Crystal; Symmetry; System; Theory; Remark; Result
free-standing (110) slab of polar orthorhombic (Pca21) ZrO2 with 8 cation layers; -; c as the polar axis, uptake of 1 HF per surface in a 37 Å² cell; r²SCAN+rVV10; not checked against measurements; "surface energy γ (mean of both faces, relative to the crystal and free HF at 0 K) 0.7 J/m²; relative energy ΔE taking the bulk m-phase (P21/c) and isolated HF at 0 K as zero 229.2 meV per cation; parent bulk phase energy with the monoclinic (P21/c) bulk set to zero 34.8 meV per cation; [E(slab + n HF) − E(bare slab) − n E(HF)]/n -2.818 eV"
lanthanum and yttrium co-doped monoclinic ZrO2 (P21/c) on 6.25% and 6.25% of cation sites respectively, with 3.12% of O sites vacant for charge compensation; -; unstressed, disorder represented by a single Zr28La2Y2O62 quasirandom cell; r²SCAN+rVV10; not checked against measurements; "smallest pseudocubic lattice constant 5.174 angstrom; intermediate pseudocubic lattice parameter 5.258 angstrom; largest pseudocubic lattice parameter 5.316 angstrom"
amorphous In-Ga-Zn oxide (In:Ga:Zn = 10:1:1); -; "Zn atom (bonded to 4 O; 3.66 Å from the defect) at interstitial H (charge +1; as a hydroxyl; nearest metals Zn at 2.2 Å, In at 2.5 Å, In at 2.6 Å, In at 2.7 Å and In at 2.9 Å)"; HSE06 on r²SCAN geometries; "such values missed their lab check; a learned potential made the glass"; QCC C_Q for Zn-67 -22.3 MHz
clean GaAs(111)B-(2×2) surface; -; neutral Si atom on Ga's site, slab model with a 1.66 nm² lateral cell; rev-vdW-DF2//r²SCAN+rVV10; "r2SCAN+rVV10 missed its lab check; its electronic state is in doubt"; segregation energy from the 6th to the 2nd atomic layer, negative if favorable -0.17 eV
α-quartz SiO2; P3221; Mg on Si's site next to interstitial H, net spin 0 μB at charge +1 and 1 μB at charge 0, in a metastable form at charge +1; HSE06; "it has rearranged away from the named sites; a lower electronic state was found; such values missed their lab check"; "relaxation energy in charge state +1, from the equilibrium geometry of charge state 0 2.40 eV; relaxation energy in charge state 0, from the equilibrium geometry of charge state +1 5.08 eV"
4H-SiC (space group P6₃mc) in which B replaces 6.25% of the Si atoms (3.0×10²¹ cm⁻³); -; charge-neutral periodic doping, hexagonal site bonded to 4 carbon atoms, cell fixed to the undoped r2SCAN lattice, dopant site symmetry 3m, no spin-orbit interaction; LAK on r²SCAN geometries; "not checked against measurements; another form is close in energy, and other methods may prefer it"; "Fermi level position below the VBM in a rigid-band model of the undoped host with the same number of holes 0.338 eV; rigid-band DOS at EF of the host at the same p-type carrier concentration 1.4e+22 per eV per cm³"
the gas-phase ion-pair formation e⁻ + FeBr2(CO)2 → FeBr2(CO)⁻ + CO⁺ + e⁻; -; -; B2GP-PLYP-D3(BJ)//ωB97X-D3(BJ); "not checked against measurements; spin-contaminated"; thermochemical reaction threshold ΔE(0 K) 11.86 eV
N interstitial within a freestanding 1T-SnSe2 monolayer; -; -; HSE06; "the same atoms are lower as another defect; such sites, shapes and spins missed their lab check"; "total spin magnetisation (q = 0) 1 μ_B; minimum N–Se distance for defect charge 0 1.75 angstrom; QB(N) at q = 0 -1.22 e; total spin magnetisation (q = -1) 0.0 μ_B; minimum N–Se distance for defect charge -1 1.79 angstrom; QB(N) at q = -1 -1.32 e"
Mo(C6H6)2 adsorbed on Mo(110) precovered with 4.6 NH per nm²; -; 1.75 nm² cell; rev-vdW-DF2; -; "minimum adsorbate–surface C–Mo distance 2.26 angstrom; maximum Mo–C bond distance in the adsorbate 2.53 angstrom; length of the longest C-C bond within the adsorbed species 1.49 angstrom"
OH⁻ + Cd(OH) fragmentation channel in DEA to gaseous Cd(OH)2; -; -; r²SCAN-D4//ωB97X-D3(BJ); not checked against measurements; thermochemical reaction threshold ΔE(0 K) 1.75 eV
HfZrO4; Pc; Pt on Hf's site, an ordered alloy, in its lowest form at each charge; DD-r²SCAN; "the supercell may bias an open shell's anisotropy; not checked against measurements"; "minimum principal component of the elastic dipole tensor, charge state +1, Fermi level at the valence band maximum (positive for expansion) -4.1 eV; second-largest principal value of the elastic dipole tensor Pij at q = +1 with the Fermi level at the valence band edge (positive sign for expansion) 3.7 eV; largest eigenvalue of the defect force-dipole tensor at charge +1, with the Fermi level at the valence band edge (positive when the defect expands the lattice) 10.1 eV"
gas-phase reaction MoO2Br2 + Si(NH2)(OSiH3)3 → MoO2(NH2)Br + SiBr(OSiH3)3; -; "second reactant: a molecular model of an amino group on oxide; surface modeled: silicon oxynitride"; ωB97X-D3(BJ); another of the model's groups binds in the highest saddle, which may lie too low; "ΔS‡(298 K, 1 bar) relative to separated reactants on the singlet surface -256.2 J/(mol K); zero-point energy of the singlet transition state relative to the separated reactants 12.9 kJ mol⁻¹"
NiAl; Pm-3m, #221; free-standing [111] nanowire (d = 1.49 nm), Al37Ni37 per period, 74 atoms in total; r2SCAN; this method missed its lab check on elements' work functions; work function 4.76 eV
amorphous In2O3; -; "O atom (neighbours In at 2.06 Å (which has 6 O), In at 2.09 Å (5 O), In at 2.09 Å (5 O); 2.43 Å from the defect) at an O vacancy holding two H (charge 0; as two H on metals; the missing O was bonded to 4 In; nearest metals In at 1.8 Å, In at 2.4 Å, In at 2.5 Å, In at 3.1 Å and In at 3.7 Å)"; r²SCAN ΔSCF; "not checked against measurements; a learned potential made the glass"; ΔEB(O 1s) with respect to the pristine-film O average -0.15 eV
aqueous Si–N bond cleavage by H3PO4 at a Si(OH)-NH corner site of the Si4(NH)6 cage model of silicon nitride (other corners H-terminated); -; explicit solvation by 3 further H2O, 1 mol dm⁻³ etchant, by an associative mechanism; r²SCAN-D4/SMD//B3LYP-D4; "this method missed its lab check; ωB97M-V's Si-N barriers are far below those from measured etch rates"; "maximum Gibbs energy rise from the reactants or any minimum to a later transition state at 25 °C 16.1 kJ mol⁻¹; log10 k (Eyring, per bond, k in s⁻¹, 25 °C, 1 M etchant) 10.0"
benzaldehyde adsorbed on bare Cu(111); -; 1.14 intact molecules per nm²; r²SCAN+rVV10; -; "net Bader charge of the adsorbate -0.60 e; adsorbate-induced work-function shift, Δφ -0.99 eV"